gaseous SeO2(OH), name: hydroxodioxoselenium | binary-encounter-Bethe (BEB) theory on G0W0 levels//ωB97X-D3(BJ) (remark: not checked against measurements) | Maxwellian electron-impact ionization rate coefficient at T$_e$ = 2 eV: 8e-17 m³/s | Maxwellian electron-impact ionization rate coefficient at T$_e$ = 3 eV: 9e-16 m³/s | Maxwellian electron-impact ionization rate coefficient at T$_e$ = 5 eV: 7.4e-15 m³/s | Maxwellian electron-impact ionization rate coefficient at T$_e$ = 10 eV: 4.6e-14 m³/s
gaseous GeOBr2, name: dibromooxogermanium | binary-encounter-Bethe (BEB) theory on Hartree-Fock orbitals with an ωB97M-V threshold (remark: not checked against measurements) | Maxwellian electron-impact ionization rate coefficient at T$_e$ = 2 eV: 2e-16 m³/s | Maxwellian electron-impact ionization rate coefficient at T$_e$ = 3 eV: 2e-15 m³/s | Maxwellian electron-impact ionization rate coefficient at T$_e$ = 5 eV: 1.4e-14 m³/s
gaseous SF5Cl, name: chloropentafluorosulfur | binary-encounter-Bethe (BEB) theory on G0W0 levels//ωB97X-D3(BJ) (remark: not checked against measurements) | Maxwellian electron-impact ionization rate coefficient at T$_e$ = 2 eV: 4.5e-17 m³/s | Maxwellian electron-impact ionization rate coefficient at T$_e$ = 3 eV: 6.3e-16 m³/s | Maxwellian electron-impact ionization rate coefficient at T$_e$ = 5 eV: 6.4e-15 m³/s | Maxwellian electron-impact ionization rate coefficient at T$_e$ = 10 eV: 4.8e-14 m³/s
gaseous WO2(OMe)2, name: dimethoxodioxotungsten | binary-encounter-Bethe (BEB) theory on G0W0 levels//ωB97X-D3(BJ) (remark: not checked against measurements) | Maxwellian electron-impact ionization rate coefficient at T$_e$ = 2 eV: 2.2e-16 m³/s | Maxwellian electron-impact ionization rate coefficient at T$_e$ = 3 eV: 2.2e-15 m³/s | Maxwellian electron-impact ionization rate coefficient at T$_e$ = 5 eV: 1.7e-14 m³/s | Maxwellian electron-impact ionization rate coefficient at T$_e$ = 10 eV: 1e-13 m³/s
gaseous Hf(NH2)4, name: tetraamidohafnium | binary-encounter-Bethe (BEB) theory on G0W0 levels//ωB97X-D3(BJ) (remark: not checked against measurements) | Maxwellian electron-impact ionization rate coefficient at T$_e$ = 2 eV: 7.1e-16 m³/s | Maxwellian electron-impact ionization rate coefficient at T$_e$ = 3 eV: 4.9e-15 m³/s | Maxwellian electron-impact ionization rate coefficient at T$_e$ = 5 eV: 2.8e-14 m³/s | Maxwellian electron-impact ionization rate coefficient at T$_e$ = 10 eV: 1.3e-13 m³/s
gaseous FeH2(CO)2, name: dicarbonyldihydridoiron | binary-encounter-Bethe (BEB) theory on Hartree-Fock orbitals with an ωB97M-V threshold (remark: not checked against measurements) | Maxwellian electron-impact ionization rate coefficient at T$_e$ = 2 eV: 2e-16 m³/s | Maxwellian electron-impact ionization rate coefficient at T$_e$ = 3 eV: 1.6e-15 m³/s | Maxwellian electron-impact ionization rate coefficient at T$_e$ = 5 eV: 1e-14 m³/s
gaseous W(CO)(NO), name: carbonyl(nitrosyl)tungsten | binary-encounter-Bethe (BEB) theory on G0W0 levels//ωB97X-D3(BJ) (remark: not checked against measurements) | Maxwellian electron-impact ionization rate coefficient at T$_e$ = 2 eV: 1.2e-15 m³/s | Maxwellian electron-impact ionization rate coefficient at T$_e$ = 3 eV: 6.4e-15 m³/s | Maxwellian electron-impact ionization rate coefficient at T$_e$ = 5 eV: 2.9e-14 m³/s | Maxwellian electron-impact ionization rate coefficient at T$_e$ = 10 eV: 1.1e-13 m³/s
gaseous nBu, name: butyl radical | binary-encounter-Bethe (BEB) theory on G0W0 levels//ωB97X-D3(BJ) (remark: not checked against measurements) | Maxwellian electron-impact ionization rate coefficient at T$_e$ = 2 eV: 2.8e-16 m³/s | Maxwellian electron-impact ionization rate coefficient at T$_e$ = 3 eV: 2.2e-15 m³/s | Maxwellian electron-impact ionization rate coefficient at T$_e$ = 5 eV: 1.5e-14 m³/s | Maxwellian electron-impact ionization rate coefficient at T$_e$ = 10 eV: 8e-14 m³/s
gaseous ZrF3Cl, name: chlorotrifluorozirconium | binary-encounter-Bethe (BEB) theory on G0W0 levels//ωB97X-D3(BJ) (remark: not checked against measurements) | Maxwellian electron-impact ionization rate coefficient at T$_e$ = 2 eV: 7.3e-17 m³/s | Maxwellian electron-impact ionization rate coefficient at T$_e$ = 3 eV: 9.3e-16 m³/s | Maxwellian electron-impact ionization rate coefficient at T$_e$ = 5 eV: 8.4e-15 m³/s | Maxwellian electron-impact ionization rate coefficient at T$_e$ = 10 eV: 5.5e-14 m³/s
gaseous HfCl3(OSiH3), name: trichloro(siloxo)hafnium | binary-encounter-Bethe (BEB) theory on Hartree-Fock orbitals with an ωB97M-V threshold (remark: not checked against measurements) | Maxwellian electron-impact ionization rate coefficient at T$_e$ = 2 eV: 2.2e-16 m³/s
gaseous B2Br4, name: diboron tetrabromide | binary-encounter-Bethe (BEB) theory on G0W0 levels//ωB97X-D3(BJ) (remark: not checked against measurements) | Maxwellian electron-impact ionization rate coefficient at T$_e$ = 2 eV: 5.6e-16 m³/s | Maxwellian electron-impact ionization rate coefficient at T$_e$ = 3 eV: 4.9e-15 m³/s | Maxwellian electron-impact ionization rate coefficient at T$_e$ = 5 eV: 3.2e-14 m³/s | Maxwellian electron-impact ionization rate coefficient at T$_e$ = 10 eV: 1.6e-13 m³/s
gaseous Ga(NH2), name: amidogallium | binary-encounter-Bethe (BEB) theory on G0W0 levels//ωB97X-D3(BJ) (remark: not checked against measurements) | Maxwellian electron-impact ionization rate coefficient at T$_e$ = 2 eV: 3.9e-16 m³/s | Maxwellian electron-impact ionization rate coefficient at T$_e$ = 3 eV: 2.4e-15 m³/s | Maxwellian electron-impact ionization rate coefficient at T$_e$ = 5 eV: 1.2e-14 m³/s | Maxwellian electron-impact ionization rate coefficient at T$_e$ = 10 eV: 5.3e-14 m³/s
gaseous Mg(O2CH)2, name: bis(formato)magnesium | binary-encounter-Bethe (BEB) theory on G0W0 levels//ωB97X-D3(BJ) (remark: not checked against measurements) | Maxwellian electron-impact ionization rate coefficient at T$_e$ = 2 eV: 1.2e-16 m³/s | Maxwellian electron-impact ionization rate coefficient at T$_e$ = 3 eV: 1.3e-15 m³/s | Maxwellian electron-impact ionization rate coefficient at T$_e$ = 5 eV: 1.1e-14 m³/s | Maxwellian electron-impact ionization rate coefficient at T$_e$ = 10 eV: 6.6e-14 m³/s
gaseous AlCl2(NH3), name: amminedichloroaluminium | binary-encounter-Bethe (BEB) theory on G0W0 levels//ωB97X-D3(BJ) (remark: not checked against measurements) | Maxwellian electron-impact ionization rate coefficient at T$_e$ = 2 eV: 7e-16 m³/s | Maxwellian electron-impact ionization rate coefficient at T$_e$ = 3 eV: 4.5e-15 m³/s | Maxwellian electron-impact ionization rate coefficient at T$_e$ = 5 eV: 2.4e-14 m³/s | Maxwellian electron-impact ionization rate coefficient at T$_e$ = 10 eV: 1.1e-13 m³/s
gaseous RuH(CO)2, name: dicarbonylhydridoruthenium | binary-encounter-Bethe (BEB) theory on Hartree-Fock orbitals with an ωB97M-V threshold (remark: not checked against measurements) | Maxwellian electron-impact ionization rate coefficient at T$_e$ = 2 eV: 5.7e-16 m³/s | Maxwellian electron-impact ionization rate coefficient at T$_e$ = 3 eV: 3.5e-15 m³/s
gaseous C2F3Br, name: bromotrifluoroethylene | binary-encounter-Bethe (BEB) theory on G0W0 levels//ωB97X-D3(BJ) (remark: not checked against measurements) | Maxwellian electron-impact ionization rate coefficient at T$_e$ = 2 eV: 1.6e-16 m³/s | Maxwellian electron-impact ionization rate coefficient at T$_e$ = 3 eV: 1.4e-15 m³/s | Maxwellian electron-impact ionization rate coefficient at T$_e$ = 5 eV: 1e-14 m³/s | Maxwellian electron-impact ionization rate coefficient at T$_e$ = 10 eV: 5.9e-14 m³/s